Relaxed structures from a DFT study of Ir on In's site in InP (F-43m)

They can include metastable forms and reference structures, such as a clean host or a free molecule. Learned potentials proposed many of the starting structures, and made any amorphous part.

A periodic cell (In127IrP128, net moment 2 μB), relaxed in DD-r2SCAN (10.3% exact exchange):
256
Lattice="-11.784 11.784 11.784 11.784 -11.784 11.784 11.784 11.784 -11.784" pbc="T T T"
P 10.413 13.042 -10.413
In 11.789 8.934 -8.882
In 8.833 11.777 -8.833
P 7.361 7.37 -7.362
P 13.247 7.418 -7.401
P 7.362 13.256 -7.362
P 10.302 10.32 -7.348
In 5.89 5.891 -5.891
In 11.785 5.925 -5.916
In 8.832 8.838 -5.883
In 5.887 11.782 -5.887
In 8.837 14.725 -5.89
P 7.364 4.418 -4.419
P 13.252 4.439 -4.436
P 4.41 7.349 -4.41
P 10.31 7.368 -4.414
P 7.356 10.308 -4.41
P 4.414 13.261 -4.414
P 10.307 13.256 -4.409
In 2.939 5.866 -2.939
In 8.836 5.89 -2.945
In 14.729 5.894 -2.947
In 5.882 8.829 -2.941
In 11.783 8.84 -2.939
In 2.942 11.784 -2.942
In 8.829 11.785 -2.939
In 5.883 14.74 -2.942
In 2.934 17.71 -2.935
P 4.383 4.366 -1.463
P 10.313 4.419 -1.475
P 16.198 4.416 -1.473
P 1.468 7.345 -1.468
P 7.347 7.345 -1.469
P 13.258 7.365 -1.47
P 4.411 10.305 -1.47
P 10.303 10.308 -1.468
P 1.471 13.262 -1.471
P 7.354 13.262 -1.47
P 4.408 16.222 -1.472
P 1.463 19.2 -1.464
Ir -0.001 0 0
In 5.905 0 0
In 11.783 0 0
In 17.662 0 0
In 20.666 2.849 0.006
In 2.901 2.85 -0.005
In 8.844 2.944 0.001
In 14.723 2.944 0
In -0.001 5.858 0
In 5.867 5.859 -0.001
In 11.783 5.892 0
In 17.7 5.859 0.002
In 2.939 8.825 0
In 8.824 8.828 -0.001
In -0.001 11.784 0
In 5.882 11.784 0
In 2.939 14.742 0
In 8.824 14.74 0.002
In -0.001 17.71 0
P 1.369 -1.257 1.371
P 7.374 -1.472 1.477
P 13.251 -1.476 1.481
P 19.132 -1.464 1.482
P 4.435 1.464 1.482
P 10.316 1.476 1.481
P 16.192 1.472 1.477
P 1.464 4.368 1.464
P 7.369 4.416 1.473
P 13.254 4.419 1.475
P 19.185 4.366 1.464
P -1.469 7.345 1.469
P 4.408 7.346 1.472
P 16.22 7.345 1.469
P 10.309 7.365 1.471
P 1.471 10.306 1.471
P 7.354 10.306 1.47
P -1.472 13.262 1.471
P 4.411 13.263 1.47
P 10.302 13.26 1.468
P 1.468 16.223 1.469
P -1.465 19.2 1.464
In 5.893 -2.941 2.946
In -0.006 2.85 2.902
In 17.674 2.941 2.946
In -2.94 5.866 2.94
In 2.934 5.858 2.935
In 8.838 5.894 2.947
In 14.73 5.89 2.945
In -0.001 8.826 2.94
In 5.883 8.828 2.942
In 11.784 8.84 2.94
In -2.943 11.784 2.943
In 2.942 11.784 2.942
In 8.829 11.783 2.939
In 0 14.742 2.94
In 5.882 14.739 2.941
In -2.936 17.71 2.935
In 2.939 17.702 2.94
In 11.785 -2.956 2.959
In 17.667 -2.946 2.951
In 2.95 0.007 2.951
In 8.844 -0.001 2.954
In 14.722 0.001 2.954
In 5.9 2.946 2.951
In 11.782 2.956 2.959
P 7.364 -4.418 4.419
P 13.252 -4.439 4.437
P 4.421 -1.472 4.422
P 10.314 -1.478 4.43
P 16.193 -1.476 4.428
P 1.481 1.464 4.436
P 7.373 1.476 4.428
P 13.253 1.478 4.43
P -1.464 4.366 4.383
P 4.422 4.413 4.422
P 10.315 4.439 4.437
P 16.203 4.418 4.419
P -4.411 7.349 4.411
P 1.472 7.346 4.409
P 7.364 7.366 4.419
P 13.257 7.368 4.415
P -1.471 10.305 4.412
P 4.414 10.307 4.415
P 10.307 10.312 4.409
P -4.415 13.261 4.415
P 1.469 13.263 4.411
P 7.356 13.26 4.41
P -1.473 16.222 4.409
P 4.41 16.219 4.411
In 5.891 -5.891 5.891
In 8.842 -2.956 5.901
In 14.724 -2.955 5.901
In 2.946 -2.941 5.894
In -0.001 0 5.906
In 5.896 0.002 5.897
In 11.783 0 5.902
In 2.95 2.946 5.901
In 8.843 2.955 5.901
In 14.725 2.956 5.901
In -5.892 5.891 5.891
In -0.002 5.859 5.868
In 5.892 5.893 5.893
In 11.782 5.925 5.917
In -2.941 8.829 5.883
In 2.941 8.828 5.884
In 8.837 8.843 5.891
In -5.888 11.782 5.887
In -0.001 11.784 5.882
In 5.887 11.786 5.887
In -2.942 14.74 5.884
In 2.94 14.739 5.883
In 8.833 14.729 5.883
P -1.469 7.345 7.348
P 10.302 13.248 7.349
P 4.418 -4.418 7.365
P 10.311 -4.438 7.376
P 1.476 -1.472 7.375
P 7.369 -1.477 7.37
P 13.253 -1.479 7.373
P 4.427 1.476 7.374
P 10.313 1.479 7.373
P -4.42 4.418 7.365
P 1.473 4.416 7.369
P 7.373 4.435 7.374
P 13.256 4.438 7.376
P -7.362 7.371 7.362
P 4.419 7.366 7.365
P 10.32 7.418 7.401
P -4.411 10.308 7.357
P 1.469 10.306 7.355
P 7.362 10.311 7.363
P -7.363 13.257 7.363
P -1.47 13.262 7.355
P 4.41 13.26 7.356
P 7.361 16.197 7.362
In 8.848 -5.926 8.849
In 5.9 -2.956 8.842
In 11.784 -2.958 8.845
In 2.953 -0.001 8.845
In 8.841 0 8.842
In 0 2.943 8.845
In 5.9 2.955 8.843
In 11.783 2.958 8.845
In -2.946 5.89 8.837
In 2.946 5.894 8.839
In 8.844 5.918 8.845
In -5.884 8.838 8.833
In -0.002 8.828 8.825
In 5.89 8.843 8.838
In -8.834 11.777 8.833
In -2.94 11.785 8.83
In 2.938 11.783 8.83
In 8.833 11.791 8.833
In -5.891 14.725 8.838
In 0.001 14.74 8.825
In 5.883 14.73 8.833
In 11.778 8.934 8.883
P 10.319 -7.416 10.32
P 7.375 -4.438 10.312
P 4.429 -1.478 10.314
P 10.312 -1.478 10.313
P 1.48 1.475 10.316
P 7.372 1.479 10.314
P -1.475 4.419 10.314
P 4.436 4.439 10.315
P 10.315 4.439 10.316
P -4.415 7.368 10.311
P 1.47 7.365 10.309
P 7.4 7.418 10.321
P -7.349 10.32 10.303
P -1.468 10.308 10.303
P 4.408 10.312 10.308
P 7.348 13.248 10.303
P -4.41 13.256 10.308
P 1.467 13.26 10.303
P 10.413 10.526 10.414
P -10.414 13.042 10.414
In 2.959 -2.956 11.786
In 8.844 -2.958 11.784
In -0.001 0 11.784
In 5.901 0 11.784
In 2.959 2.956 11.783
In 8.844 2.958 11.784
In -5.917 5.925 11.786
In -0.001 5.892 11.784
In 5.916 5.925 11.783
In -2.94 8.84 11.784
In 2.939 8.84 11.785
In -8.884 8.934 11.789
In 8.882 8.934 11.778
P -7.402 7.418 13.247
P 1.48 -1.476 13.252
P 7.372 -1.479 13.254
P 4.429 1.478 13.254
P -4.437 4.439 13.253
P 1.474 4.419 13.254
P 7.375 4.438 13.256
P -1.471 7.365 13.259
P 4.414 7.368 13.257
In 5.9 -2.955 14.725
In 2.953 0.001 14.723
In -0.001 2.944 14.724
In 5.9 2.956 14.726
In -2.948 5.894 14.729
In 2.945 5.89 14.731
P 4.427 -1.476 16.194
P 1.476 1.472 16.193
P -1.474 4.416 16.199
P 4.418 4.418 16.203
In 2.95 -2.946 17.667
In -0.001 0 17.663
In 2.946 2.941 17.675
In 0.001 5.859 17.701
P 1.481 -1.464 19.133
P 1.463 4.366 19.185
In 0.005 2.85 20.667

A periodic cell (In127IrP128, charge -1, net moment 3 μB), relaxed in DD-r2SCAN (10.3% exact exchange):
256
Lattice="-11.784 11.784 11.784 11.784 -11.784 11.784 11.784 11.784 -11.784" pbc="T T T"
In 11.808 8.892 -8.892
In 8.891 11.809 -8.892
P 7.366 7.367 -7.366
P 13.25 7.386 -7.386
P 10.314 10.314 -7.379
P 7.385 13.251 -7.386
In 5.893 5.894 -5.894
In 11.787 5.907 -5.907
In 8.846 8.847 -5.906
In 5.906 11.788 -5.907
P 7.362 4.418 -4.418
P 13.255 4.426 -4.426
P 4.417 7.362 -4.418
P 10.31 7.367 -4.423
P 7.367 10.31 -4.423
P 4.425 13.256 -4.426
In 5.882 2.945 -2.945
In 11.785 2.95 -2.95
In 17.689 2.937 -2.937
In 2.945 5.882 -2.945
In 8.837 5.893 -2.949
In 14.733 5.89 -2.947
In 5.893 8.837 -2.949
In 11.785 8.839 -2.95
In 2.949 11.785 -2.95
In 8.839 11.786 -2.95
In 5.89 14.733 -2.947
In 2.937 17.69 -2.937
P 7.36 1.472 -1.472
P 13.257 1.474 -1.474
P 19.163 1.47 -1.47
P 4.398 4.398 -1.467
P 10.31 4.419 -1.474
P 16.206 4.417 -1.474
P 1.472 7.361 -1.472
P 7.358 7.358 -1.472
P 13.257 7.365 -1.474
P 4.419 10.31 -1.474
P 10.309 10.31 -1.473
P 1.474 13.257 -1.474
P 7.364 13.258 -1.474
P 4.416 16.207 -1.474
P 1.47 19.163 -1.47
P 1.344 1.345 -1.344
Ir 0 0 0
In 5.876 0 0
In 11.783 0 0
In 17.691 0 0
In 2.892 2.892 -0.025
In 8.833 2.945 -0.001
In 14.733 2.945 0.002
In -0.001 5.876 0
In 5.877 5.877 -0.004
In 11.783 5.892 0
In 2.944 8.834 -0.001
In 8.834 8.834 -0.001
In 0 11.784 0
In 5.892 11.784 0
In 2.944 14.734 0.002
In 0 17.692 0
P 1.344 -1.344 1.345
P -1.345 1.345 1.345
P 7.36 -1.472 1.472
P 13.257 -1.474 1.475
P 19.163 -1.47 1.47
P 4.404 1.47 1.47
P 10.31 1.474 1.475
P 16.207 1.472 1.472
P 1.469 4.405 1.47
P 7.361 4.417 1.474
P 13.257 4.419 1.474
P -1.473 7.361 1.472
P 4.416 7.361 1.474
P 10.31 7.365 1.474
P 1.474 10.311 1.475
P 7.364 10.31 1.474
P -1.475 13.257 1.475
P 4.419 13.258 1.474
P 1.472 16.207 1.472
P -1.47 19.163 1.47
In 5.882 -2.945 2.945
In 11.785 -2.95 2.95
In 17.689 -2.937 2.937
In 2.892 -0.025 2.892
In 8.833 -0.001 2.945
In 14.733 0.002 2.945
In -0.025 2.892 2.892
In 5.878 2.937 2.937
In 11.782 2.95 2.95
In 17.685 2.945 2.945
In -2.946 5.882 2.945
In 2.937 5.878 2.937
In 8.834 5.891 2.947
In 14.73 5.894 2.949
In -0.002 8.834 2.945
In 5.89 8.835 2.947
In -2.95 11.785 2.95
In 2.949 11.783 2.95
In 0.001 14.734 2.945
In 5.893 14.731 2.949
In -2.938 17.69 2.937
In 2.945 17.686 2.945
In 11.782 8.839 2.95
In 8.839 11.783 2.95
P 7.362 -4.418 4.418
P 13.255 -4.426 4.426
P 4.398 -1.467 4.398
P 10.31 -1.474 4.42
P 16.206 -1.474 4.417
P 1.469 1.47 4.405
P 7.361 1.474 4.417
P 13.257 1.474 4.42
P -1.467 4.398 4.398
P 4.417 4.418 4.418
P 10.312 4.426 4.426
P 16.205 4.418 4.418
P -4.418 7.362 4.418
P 1.473 7.361 4.417
P 7.366 7.366 4.422
P 13.257 7.367 4.423
P -1.474 10.31 4.419
P 4.425 10.312 4.426
P 10.311 10.312 4.423
P -4.426 13.256 4.426
P 1.473 13.258 4.42
P 7.367 13.258 4.423
P -1.474 16.207 4.417
P 4.417 16.206 4.418
In 5.893 -5.894 5.894
In 11.787 -5.907 5.907
In 2.945 -2.945 5.882
In 8.837 -2.949 5.894
In 14.733 -2.947 5.891
In -0.001 0 5.876
In 5.877 -0.004 5.877
In 11.783 0 5.892
In -2.946 2.945 5.882
In 2.937 2.937 5.878
In 8.834 2.947 5.891
In 14.73 2.949 5.894
In -5.894 5.894 5.894
In -0.004 5.877 5.877
In 5.889 5.89 5.89
In 11.78 5.907 5.907
In -2.95 8.837 5.894
In 2.946 8.835 5.891
In 8.838 8.839 5.902
In -5.907 11.788 5.907
In -0.001 11.784 5.892
In 5.906 11.78 5.907
In -2.947 14.733 5.891
In 2.949 14.731 5.894
P 7.366 -7.366 7.367
P 13.25 -7.386 7.386
P 4.417 -4.418 7.362
P 10.31 -4.423 7.368
P 1.472 -1.472 7.361
P 7.358 -1.472 7.358
P 13.257 -1.474 7.365
P -1.473 1.472 7.361
P 4.416 1.474 7.361
P 10.31 1.474 7.365
P -4.418 4.418 7.362
P 1.473 4.417 7.361
P 7.366 4.422 7.367
P 13.257 4.423 7.368
P -7.367 7.366 7.366
P -1.472 7.358 7.358
P 4.421 7.366 7.366
P 10.317 7.386 7.386
P -4.423 10.31 7.367
P 1.473 10.31 7.365
P 7.385 10.317 7.386
P -7.386 13.251 7.386
P -1.474 13.258 7.365
P 4.422 13.258 7.368
In 8.846 -5.906 8.847
In 5.893 -2.949 8.837
In 11.785 -2.95 8.839
In 2.944 -0.001 8.834
In 8.834 -0.001 8.834
In -0.002 2.945 8.834
In 5.89 2.947 8.835
In 11.782 2.95 8.839
In -2.95 5.894 8.837
In 2.946 5.891 8.835
In 8.838 5.902 8.839
In -5.906 8.847 8.847
In -0.002 8.834 8.834
In 5.901 8.839 8.839
In -2.951 11.785 8.839
In 2.949 11.782 8.839
In 11.808 -8.892 8.892
In 11.759 8.892 8.892
In -8.892 11.809 8.892
In 8.891 11.759 8.892
P 10.314 -7.379 10.314
P 7.367 -4.423 10.31
P 4.419 -1.474 10.31
P 10.309 -1.473 10.31
P 1.474 1.475 10.311
P 7.364 1.474 10.31
P -1.474 4.42 10.31
P 4.425 4.426 10.312
P 10.311 4.423 10.312
P -4.423 7.367 10.31
P 1.473 7.365 10.31
P 7.385 7.386 10.318
P -7.38 10.314 10.314
P -1.474 10.31 10.31
P 4.423 10.312 10.312
P 10.439 10.439 10.44
In 8.891 -8.892 11.809
In 5.906 -5.907 11.788
In 2.949 -2.95 11.785
In 8.839 -2.95 11.785
In -0.001 0 11.784
In 5.891 0 11.784
In -2.95 2.95 11.785
In 2.949 2.95 11.783
In 8.839 2.95 11.783
In -5.907 5.907 11.788
In -0.001 5.892 11.784
In 5.906 5.907 11.781
In -2.951 8.839 11.786
In 2.95 8.839 11.783
In -8.892 8.892 11.809
In 8.891 8.892 11.759
P 7.385 -7.386 13.251
P 4.425 -4.426 13.256
P 1.474 -1.474 13.257
P 7.364 -1.474 13.258
P -1.475 1.475 13.257
P 4.419 1.474 13.258
P -4.426 4.426 13.256
P 1.473 4.42 13.258
P 7.367 4.423 13.258
P -7.386 7.386 13.251
P -1.474 7.365 13.258
P 4.422 7.368 13.258
In 5.89 -2.947 14.733
In 2.944 0.002 14.734
In 0.001 2.945 14.734
In 5.893 2.949 14.731
In -2.947 5.891 14.733
In 2.949 5.894 14.731
P 4.416 -1.474 16.207
P 1.472 1.472 16.207
P -1.474 4.417 16.207
P 4.417 4.418 16.206
In 2.937 -2.937 17.69
In 0 0 17.692
In -2.938 2.937 17.69
In 2.945 2.945 17.686
P 1.469 -1.47 19.163
P -1.47 1.47 19.163

A periodic cell (In127IrP128, charge +1, net moment 1 μB), relaxed in r2SCAN:
256
Lattice="-11.8135 11.8135 11.8135 11.8135 -11.8135 11.8135 11.8135 11.8135 -11.8135" pbc="T T T"
P 10.339 10.339 -7.395
In 5.903 5.903 -5.903
In 8.857 8.858 -5.912
P 7.384 4.43 -4.43
P 13.288 4.449 -4.448
P 4.429 7.385 -4.43
P 10.339 7.388 -4.436
P 7.388 10.34 -4.436
P 4.448 13.288 -4.448
In 11.814 2.966 -2.963
In 17.715 2.958 -2.955
In 8.862 5.909 -2.956
In 14.765 5.913 -2.959
In 5.909 8.863 -2.956
In 11.814 8.863 -2.954
In 2.965 11.815 -2.963
In 8.862 11.815 -2.954
In 5.912 14.766 -2.96
In 2.958 17.715 -2.956
In 5.913 2.954 -2.949
In 2.954 5.913 -2.949
P 7.393 1.479 -1.477
P 13.285 1.484 -1.48
P 19.189 1.469 -1.469
P 4.436 4.437 -1.482
P 10.34 4.436 -1.479
P 16.241 4.432 -1.477
P 1.479 7.394 -1.477
P 7.386 7.387 -1.48
P 13.292 7.385 -1.477
P 4.435 10.341 -1.479
P 10.337 10.338 -1.477
P 1.483 13.285 -1.48
P 7.384 13.292 -1.477
P 4.431 16.242 -1.477
P 1.469 19.189 -1.469
P 1.383 1.384 -1.276
In 5.924 0.005 0.003
In 11.813 0 -0.001
In 2.973 2.974 0.013
In 8.868 2.958 0.001
In 14.76 2.958 0
In 0.005 5.924 0.003
In 5.913 5.914 0.006
In 11.814 5.911 0.001
In 2.958 8.868 0.001
In 8.862 8.862 0.002
In -0.001 11.814 -0.001
In 5.911 11.815 0.001
In 2.957 14.76 0
P 1.296 -1.296 1.294
P -1.296 1.296 1.294
P 7.391 -1.478 1.476
P 13.284 -1.482 1.481
P 4.445 1.488 1.47
P 10.341 1.482 1.481
P 16.235 1.478 1.476
P 1.487 4.445 1.47
P 7.391 4.436 1.479
P 13.289 4.436 1.481
P 4.436 7.392 1.479
P 10.339 7.387 1.48
P 1.482 10.342 1.481
P 7.387 10.339 1.48
P -1.483 13.285 1.481
P 4.436 13.289 1.481
P 1.478 16.236 1.476
In 5.9 -2.945 2.945
In 2.912 0.028 2.889
In 20.714 -0.028 2.888
In 0.028 2.913 2.889
In 17.726 2.945 2.945
In -2.945 5.9 2.946
In 2.945 17.727 2.945
In -0.029 20.714 2.889
In 11.813 -2.964 2.963
In 8.867 0 2.953
In 14.759 0 2.953
In 5.919 2.963 2.96
In 11.813 2.964 2.963
In 2.963 5.92 2.96
In 8.866 5.914 2.961
In 14.769 5.908 2.958
In -0.001 8.867 2.953
In 5.913 8.866 2.961
In 11.815 8.862 2.957
In -2.964 11.813 2.963
In 2.963 11.814 2.963
In 8.862 11.816 2.957
In 0 14.76 2.953
In 5.907 14.77 2.958
P 7.374 -4.425 4.425
P 13.286 -4.445 4.448
P 4.387 -1.464 4.38
P 10.338 -1.479 4.432
P 16.24 -1.475 4.428
P 1.474 1.474 4.419
P 7.386 1.475 4.428
P 13.288 1.479 4.432
P 19.239 1.464 4.38
P -1.465 4.387 4.38
P 4.433 4.434 4.43
P 10.339 4.445 4.448
P 16.252 4.425 4.425
P -4.426 7.375 4.425
P 1.475 7.387 4.428
P 7.388 7.389 4.44
P 13.291 7.389 4.441
P -1.48 10.339 4.432
P 4.445 10.34 4.448
P 10.338 10.339 4.436
P -4.446 13.287 4.448
P 1.479 13.288 4.432
P 7.388 13.292 4.441
P -1.476 16.24 4.428
P 4.425 16.252 4.425
P 1.464 19.24 4.38
In 5.902 -5.903 5.903
In 11.81 -5.926 5.931
In 8.855 -2.952 5.903
In 14.765 -2.953 5.909
In 2.944 -2.944 5.89
In 0 0 5.903
In 5.882 0.002 5.88
In 11.813 0 5.907
In 17.744 -0.002 5.88
In -2.945 2.944 5.89
In 2.955 2.956 5.902
In 8.861 2.953 5.909
In 14.771 2.952 5.903
In -5.903 5.903 5.903
In 0.002 5.883 5.88
In 5.909 5.91 5.911
In 11.816 5.926 5.931
In -2.953 8.855 5.904
In 2.953 8.862 5.909
In 8.865 8.865 5.917
In -5.926 11.81 5.931
In -0.001 11.814 5.907
In 5.925 11.817 5.931
In -2.954 14.765 5.909
In 2.952 14.772 5.904
In -0.003 17.744 5.88
P 7.381 -7.381 7.386
P 13.288 -7.414 7.424
P 4.422 -4.422 7.37
P 10.335 -4.428 7.386
P 1.475 -1.475 7.379
P 7.364 -1.475 7.365
P 13.291 -1.474 7.383
P -1.476 1.475 7.379
P 4.424 1.474 7.377
P 10.335 1.474 7.383
P -4.423 4.422 7.37
P 1.473 4.425 7.377
P 7.383 4.429 7.384
P 13.291 4.428 7.386
P -7.382 7.382 7.386
P -1.475 7.365 7.365
P 4.428 7.384 7.384
P 10.337 7.414 7.424
P -4.429 10.335 7.386
P 1.473 10.335 7.383
P 7.414 10.338 7.424
P -7.415 13.289 7.424
P -1.474 13.292 7.383
P 4.428 13.292 7.386
In 11.809 -8.891 8.915
In 8.855 -5.901 8.858
In 5.9 -2.952 8.854
In 11.811 -2.946 8.861
In 2.95 -0.001 8.86
In 8.847 -0.001 8.85
In 11.815 2.946 8.861
In -0.002 2.951 8.86
In 5.904 2.951 8.858
In -2.953 5.901 8.854
In 2.95 5.904 8.858
In 8.859 5.9 8.864
In -0.002 8.848 8.85
In -5.902 8.856 8.858
In 5.9 8.859 8.864
In 11.817 8.891 8.915
In -8.892 11.81 8.915
In -2.947 11.812 8.861
In 2.945 11.815 8.861
In 8.891 11.817 8.915
P 10.344 -7.375 10.344
P 7.381 -4.428 10.336
P 4.428 -1.479 10.336
P 10.329 -1.472 10.333
P 1.475 1.476 10.337
P 7.377 1.473 10.335
P -1.479 4.429 10.336
P 4.426 4.427 10.334
P 10.334 4.42 10.336
P -4.429 7.382 10.336
P 1.472 7.378 10.335
P 7.376 7.377 10.332
P -7.376 10.344 10.344
P -1.472 10.33 10.333
P 4.419 10.334 10.336
P 10.429 10.429 10.537
In 8.902 -8.902 11.785
In 5.927 -5.928 11.811
In 2.961 -2.962 11.815
In 8.855 -2.947 11.814
In -0.001 0 11.816
In 5.902 -0.001 11.815
In 8.855 2.945 11.814
In -2.962 2.962 11.815
In 2.951 2.951 11.815
In -5.928 5.928 11.811
In -0.002 5.902 11.815
In 5.899 5.9 11.819
In 11.808 5.889 11.816
In 8.839 8.839 11.827
In -8.903 8.902 11.785
In -2.947 8.856 11.814
In 2.945 8.855 11.814
In 5.889 11.808 11.816
P 7.425 -7.425 13.281
P 4.445 -4.445 13.291
P 10.335 -4.422 13.29
P 1.48 -1.481 13.29
P 7.377 -1.476 13.295
P -1.482 1.481 13.29
P 4.426 1.474 13.293
P -4.446 4.445 13.291
P 1.474 4.426 13.293
P 7.377 4.422 13.292
P -7.426 7.425 13.281
P -1.476 7.377 13.295
P 4.421 7.377 13.292
P 10.325 7.368 13.283
P 7.368 10.326 13.283
In 5.905 -2.956 14.772
In 2.951 -0.002 14.77
In 5.899 2.947 14.774
In -0.003 2.951 14.77
In -2.957 5.906 14.772
In 2.947 5.9 14.774
In 8.85 5.894 14.773
In 5.894 8.85 14.773
P 1.474 1.475 16.249
P 7.379 7.38 16.243
P 4.424 -1.478 16.254
P -1.479 4.425 16.254
P 4.424 4.424 16.253
In 2.95 -2.95 17.736
In -0.001 0 17.726
In 2.948 2.948 17.73
In -2.951 2.95 17.736
P 1.466 -1.466 19.226
P -1.467 1.466 19.226
Ir -0.001 0 23.558
